According to HSE, orthorhombic Ge₂IF₃ (C222₁, no. 20) has a computed least direct gap of 3.93 eV, a computed band gap with spin-orbit coupling of 3.62 eV and a computed least direct gap with spin-orbit coupling of 3.72 eV.
At the r²SCAN level, orthorhombic La₂RhCuZn₄ (Amm2, no. 38) shows a unscreened plasma energy of free electrons of 3.84 eV, a least unscreened plasma energy over polarisations of 2.97 eV, a lowest plasmon of 12.39 eV, a sunlight absorbed by an opaque piece of 40 %, a daylight through a 10 nm film of 21 % and a width of hyperbolic range of 0.00 eV.
According to r2SCAN+rVV10, monoclinic Ba₂EuCl₇ (P2₁/c, no. 14) has a magnetisation of 0.25 T.
According to r²SCAN, orthorhombic AgCrSnS₄ (Imma, no. 74) has an elastic constant (C11) of 115 GPa, an elastic constant (C12) of 46.4 GPa, an elastic constant (C13) of 60.3 GPa, an elastic constant (C22) of 139 GPa, an elastic constant (C23) of 68.4 GPa and an elastic constant (C33) of 108 GPa.